Simulation summary

Pd$_{7}$Se$_{4}$ (P2$_{1}$2$_{1}$2), (001) slab
functional: r2SCAN
electron work function: 5.10 eV

FeWB (Pnma), (102) slab
functional: r2SCAN
electron work function: 4.90 eV

Y5Si3C (P63/mcm), (0001) surface
functional: r2SCAN
electron work function: 2.47 eV

IrLaCa$_{2}$ (Cmcm), (010) slab
functional: r2SCAN+rVV10
electron work function: 2.92 eV

Al$_{3}$Au$_{2}$La (C2/m), (20$\bar{1}$) slab
functional: r2SCAN
electron work function: 3.78 eV

MgCa$_{3}$O (Pm$\bar{3}$m), (310) slab
functional: r2SCAN
electron work function: 2.86 eV

Ni$_{7}$Co$_{3}$ (C2/m), (510) slab
functional: r2SCAN
electron work function: 4.94 eV

Zr$_{3}$N (R$\bar{3}$c), (11$\bar{2}$3) slab
functional: r2SCAN
electron work function: 3.74 eV

Sc$_{2}$Ge$_{3}$ (Immm), (011) slab
functional: r2SCAN
electron work function: 4.16 eV

TaHf$_{2}$B$_{6}$ (P6/mmm), (11$\bar{2}$6) slab
functional: r2SCAN
electron work function: 4.10 eV

Bi$_{2}$Ca (Cmcm), (131) slab
functional: r2SCAN
electron work function: 3.93 eV

IrTiHf (Imma), (211) slab
functional: r2SCAN
electron work function: 4.07 eV

ZnFe$_{3}$C (R$\bar{3}$m), (02$\bar{2}$1) slab
functional: r2SCAN
electron work function: 5.07 eV

Au$_{2}$Ca$_{5}$ (C2/c), (312) slab
functional: r2SCAN+rVV10
electron work function: 2.92 eV

FeY$_{6}$Sb$_{2}$ (P$\bar{6}$2m), (10$\bar{1}$0) slab
functional: r2SCAN+rVV10
electron work function: 3.13 eV

Bi$_{2}$Sc$_{2}$BaO (P4/mmm), (103) slab
functional: r2SCAN+rVV10
electron work function: 3.36 eV